Simulation summary

[PET-OMat-S (machine-learned potential)] Ti₂Rh₄NiPd (Cmmm): energy of mixing ΔE_mix (reference states: TiRh₂Ni and TiRh₂Pd, both in space group P4/mmm) = 3.803 meV/atom